Simulation summary

formula; symmetry; method; result
CuMgO4V; Cmcm, #63; M11; "calculated widest gap near the Fermi level 8.537 eV; calculated gap between filled and empty levels 8.537 eV"
AcNaPo2; R-3m, #166; DFT-r2SCAN; electron effective mass 0.43 electron masses